At the r2SCAN-D4/SMD//B3LYP-D4 with no outer waters level, the aqueous speciation reaction [ReO3(OH)(H2O)] + C2H5NO2 = [ReO3(C2H4NO2)(H2O)] + H2O (ligand, in any protonation state: glycinate) (remark: not checked against measurements, and ωB97M-V/SMD's mean absolute error on binding constants is 9.3 log units) shows a log K_eq at 25 °C of 3.6.
At the PBE0-D3(BJ)/SMD//B3LYP-D4 with 12 explicit outer waters level, the aqueous speciation reaction [RuO(OH)4] + C2H4O2 = [RuO2(C2H3O2)(OH)(H2O)] + H2O (ligand, in any protonation state: acetate) (remark: not checked against measurements, and ωB97M-V/SMD's mean absolute error on binding constants is 2.5 log units; a structure keeps a stray imaginary mode) shows a log K_eq at 25 °C of 4.7.
According to PBE0-D3(BJ)/SMD//B3LYP-D4 with no outer waters, the aqueous equilibrium [VO2(OH)2]⁻ + C6H6O2 ⇌ [VO(C6H4O2)(OH)2(H2O)]⁻ (ligand, in any protonation state: catecholate) (remark: not checked against measurements, and ωB97M-V/SMD's mean absolute error on binding constants is 9.3 log units) has a log K_eq at 25 °C of -3.3.
According to r2SCAN-D4/SMD//B3LYP-D4 with no outer waters, the aqueous speciation reaction [ReO3(OH)(H2O)] + C2H4O2 = [ReO3(C2H4O2)(OH)] + H2O (ligand, in any protonation state: acetate) (remark: not checked against measurements, and ωB97M-V/SMD's mean absolute error on binding constants is 9.3 log units) has a log K_eq at 25 °C of -1.9.
At the r2SCAN-D4/SMD//B3LYP-D4 with 12 explicit outer waters level, the reaction of [SiO2(OH)2]²⁻ with C6H6O3 in water to give [SiO2(C6H5O3)(OH)]²⁻ and H2O (ligand, in any protonation state: maltolate) (remark: not checked against measurements, and ωB97M-V/SMD's mean absolute error on binding constants is 2.5 log units; a structure keeps a stray imaginary mode) shows a log K_eq at 25 °C of -0.3.
At the DLPNO-CCSD(T)/CBS//B3LYP-D4 plus ωB97M-V/SMD solvation with no outer waters level, the reaction [Ge(OH)4] + C6H6O3 ⇌ [Ge(C6H5O3)(OH)3(H2O)] in aqueous solution (ligand, in any protonation state: maltolate) (remark: not checked against measurements, and ωB97M-V/SMD's mean absolute error on binding constants is 9.3 log units) shows a log K_eq at 25 °C of -4.8.
According to LC-ωPBE-D3(BJ)/SMD//B3LYP-D4 with no outer waters, the aqueous speciation reaction [Sn(H2PO4)(OH)3(H2O)2] + H3PO4 = [Sn(H2PO4)2(OH)2(H2O)2] + H2O (ligand, in any protonation state: phosphate) (remark: not checked against measurements, and ωB97M-V/SMD's mean absolute error on binding constants is 9.3 log units) has a log K_eq at 25 °C of 9.6.
According to PBE0-D3(BJ)/SMD//B3LYP-D4 with 12 explicit outer waters, the complexation of aqueous Zr(OH)4(H2O)2 by C9H7NO to form Zr(C9H6NO)(OH)3(H2O) plus 2 H2O (ligand, in any protonation state: 8-hydroxyquinolinate) (remark: not checked against measurements, and ωB97M-V/SMD's mean absolute error on binding constants is 2.5 log units) has a log K_eq at 25 °C of 10.1.